Compound; Space group; Case; Functional; Remark; Result
GeS2; I-42d; under uniaxial strain of -1.2% in the [110] direction; r2SCAN meta-GGA; -; "strain energy 0.313 meV per atom; uniaxial stress (tension positive) -0.252 GPa"
B2GeMgO6; R-3; under biaxial strain of +4.5% in the (11-20) plane; DFT (PBEsol); -; "strain energy 31.88 meV per atom; average in-plane stress (tensile positive) 11.74 GPa"
LaO9Sc5; Cm; under uniaxial strain of -0.8% in the [010] direction; DFT (PBEsol); -; "strain energy 0.508 meV per atom; uniaxial stress (tension positive) -1.720 GPa"
ZrSiC2; P3m1; -1.2% biaxial strain in the (0001) plane; DFT (PBEsol); -; "strain energy 2.685 meV per atom; average in-plane stress (tensile positive) -2.674 GPa"
SrRu2S4O2; C2; -2% biaxial strain in the (001) plane; MACE-MPA-0 (machine-learned potential); doubtful: it relaxed to a cell whose proportions differ from the given one's by over 8%; "strain energy 0.866 meV per atom; average in-plane stress (tensile positive) -0.209 GPa"
S6SnTiZr; P3m1; under uniaxial strain of -2% in the [11-20] direction; r2SCAN+D3(BJ); -; "strain energy 3.815 meV per atom; uniaxial stress (tension positive) -2.876 GPa"
Al2GaNP2; P3m1; under biaxial strain of -0.5% in the (0001) plane; HSE06 hybrid DFT; -; "strain energy 0.827 meV per atom; average in-plane stress (tensile positive) -1.395 GPa"
Ag2LiS4Sb; I-4; under uniaxial strain of -1% in the [110] direction; DFT (PBEsol); -; "strain energy 0.328 meV per atom; uniaxial stress (tension positive) -0.466 GPa"
PSc4Se3; Pm-3m; under biaxial strain of +1% in the (111) plane; DFT-LDA; -; "strain energy 1.830 meV per atom; average in-plane stress (tensile positive) 1.545 GPa"
cubic O3Re; -; under uniaxial strain of +1.5% in the [111] direction, other dimensions fixed; MACE-MPA-0 (machine-learned potential); -; "strain energy 2.848 meV per atom; uniaxial stress (tension positive) 4.431 GPa"
MoO4Zn; P2/c; under uniaxial strain of +1.5% in the [001] direction; MACE-MPA-0 (machine-learned potential); -; "strain energy 1.159 meV per atom; uniaxial stress (tension positive) 2.172 GPa"
ferroelectric LiNbO3; -; under uniaxial strain of +1.2% in the [0001] direction; PET-OMat-S (machine-learned potential); -; "strain energy 0.796 meV per atom; uniaxial stress (tension positive) 2.003 GPa"
Mg5Se2Te3; I-4m2; under uniaxial strain of -0.8% in the [001] direction; optB88-vdW; -; "strain energy 0.127 meV per atom; uniaxial stress (tension positive) -0.154 GPa"
B8 BaO; -; under uniaxial strain of +2.4% in the [1-100] direction, other dimensions fixed; rigid-ion Morse (force field); -; "strain energy 2.981 meV per atom; uniaxial stress (tension positive) 1.881 GPa"
antifluorite Li2Te; -; -1.5% biaxial strain in (001), no Poisson relaxation; r2SCAN+D3(BJ); -; "strain energy 2.205 meV per atom; average in-plane stress (tensile positive) -1.091 GPa"
Si3Sn; P-6m2; under uniaxial strain of +1% in the [0001] direction; PET-OMat-S (machine-learned potential); -; "strain energy 0.957 meV per atom; uniaxial stress (tension positive) 1.318 GPa"
AlAs5GaIn2Sb; Cm; under uniaxial strain of +4.5% in the [001] direction, other dimensions fixed; BEEF-vdW; -; "strain energy 12.47 meV per atom; uniaxial stress (tension positive) 3.113 GPa"
BiIn2LaTe4; P2/m; under biaxial strain of +1.2% in the (001) plane; HISS; -; "strain energy 1.678 meV per atom; average in-plane stress (tensile positive) 0.617 GPa"
GaMoNbSc; P4mm; under biaxial strain of -0.5% in the (110) plane; PET-OMat-S (machine-learned potential); -; "strain energy 0.576 meV per atom; average in-plane stress (tensile positive) -1.071 GPa"
BCuS2; I-42d; under uniaxial strain of -1% in the [110] direction; r2SCAN meta-GGA; -; "strain energy 0.845 meV per atom; uniaxial stress (tension positive) -1.935 GPa"
As2In5Sb3; Imm2; under biaxial strain of -1.5% in the (001) plane; r2SCAN meta-GGA; -; "strain energy 3.174 meV per atom; average in-plane stress (tensile positive) -1.065 GPa"
Cd3SSe2TeZn; Cm; under uniaxial strain of +2% in the [010] direction; r2SCAN meta-GGA; -; "strain energy 1.646 meV per atom; uniaxial stress (tension positive) 0.944 GPa"
zinc-blende CdTe; F-43m; -1% biaxial strain in the (110) plane; r2SCAN meta-GGA; -; "strain energy 1.416 meV per atom; average in-plane stress (tensile positive) -0.647 GPa"
rock-salt SrS; Fm-3m; -0.8% uniaxial strain along [111]; AM05; -; "strain energy 0.370 meV per atom; uniaxial stress (tension positive) -0.544 GPa"